Simulation summary

Compound & Space group & System & Method & Result & expt. \\
\hline
Ga2AlAs3 & P3m1 & +0.8% biaxial strain in the (0001) plane & GFN1-xTB (tight binding) & min. optical phonon freq. at Γ (imag. as negative) 43.94 1/cm & - \\
InAs & P4/mmm & keeping the InSb lattice & SCAN & N(E) within ~0.2 eV of E$_{F}$ 0.514 states/eV per atom & - \\
CsPbClI2 & Pmmm & - & DFT-PBEsol & harmonic mean of the directional hole effective masses 0.512 m0 & - \\
Ag$_{2}$CO$_{3}$ & C2/m & - & DFT-PBE & theoretical density 5.442 g/cc; mean NN distance 1.700 Å; unit-cell edge length a 9.277 Å; b 5.170 Å; c 7.369 Å; ∠(a, c) of the conventional cell 107.8 ° & Ag2CO3 (monoclinic, P21/m): density 6.077 g/cm³ (293 K) \\